* LaNi$_{3}$PtB in P6/mmm: r2SCAN meta-GGA DOS(E$_{F}$) 0.39 per eV per atom
* Sc$_{2}$Pd$_{2}$Ga$_{3}$ in C2/m: r2SCAN meta-GGA DOS(E$_{F}$) 0.57 per eV per atom
* Zr3N2 in R-3c: r2SCAN meta-GGA DOS(E$_{F}$) 0.38 per eV per atom
* CoAlIrO6 in P-31c: r2SCAN+U DOS(E$_{F}$) 0.14 per eV per atom
* La$_{2}$Fe$_{12}$P$_{7}$ in Pm: r2SCAN meta-GGA DOS(E$_{F}$) 0.47 per eV per atom
* YCu4Si2 in Cmmm: r2SCAN meta-GGA DOS(E$_{F}$) 0.27 per eV per atom
* Hf$_{3}$NbZn$_{12}$ in P4/mmm: r2SCAN meta-GGA DOS(E$_{F}$) 0.53 per eV per atom
* La$_{8}$CoAu$_{2}$ in C2/m: r2SCAN meta-GGA DOS(E$_{F}$) 0.98 per eV per atom
* ScZrPd4Ga2 in P-6m2: r2SCAN meta-GGA DOS(E$_{F}$) 0.63 per eV per atom
* CoNiAs in Pnma: r2SCAN meta-GGA DOS(E$_{F}$) 0.30 per eV per atom
* ScPd$_{7}$Sb$_{2}$ in I4/mmm: r2SCAN meta-GGA DOS(E$_{F}$) 0.28 per eV per atom
* Y$_{4}$ZrAg$_{5}$ in P4/mmm: r2SCAN meta-GGA DOS(E$_{F}$) 0.56 per eV per atom